r2SCAN+rVV10 with HSE06 band edges run on Nb(110) on MgO(110) (rock salt structure) finished: n-type Schottky barrier height = 2.46 eV
r2SCAN+rVV10 with HSE06 band edges run on P4132 Ta3Al2C(100) on P42/mnm MgSb2O6(001) (remark: this method failed a lab check: a barrier's change between two metals on one substrate) finished: n-type Schottky barrier height = 0.225 eV, p-type Schottky barrier height = 3.05 eV
r2SCAN+rVV10 with HSE06 band edges run on Pb-ended PbTiO3(100)/Ir(001) interface finished: n-type Schottky barrier height = 1.63 eV
r2SCAN+rVV10 with HSE06 band edges run on Fm-3m TiN(100) on F-43m BP(100) (remark: this method failed a lab check: a barrier's change between two metals on one substrate) finished: n-type Schottky barrier height = 1.19 eV, p-type Schottky barrier height = 0.755 eV